AgBGeS4 (space group I-4); HSE06; enthalpy of formation: -0.36 eV per atom
Au7Cu (space group I4/mmm); PBEsol (remark: doubtful); average DOS within approximately ±0.2 eV of the Fermi level: 0.261 states/eV per atom
WCo3Al2 (space group P4/mmm); HSE06; calculated band gap E_g: 0.00 eV
SrCaPt2Al6 (space group Amm2); r2SCAN; enthalpy of formation: -0.74 eV per atom